DFT results

We ran PBE (five facets) on ZrOs (B2) with the Os-richness parameter set to 0.25 and found that its mean surface energy is 1.67 J m⁻², its {100} area fraction is 29.5 % and its average work function is 3.29 eV.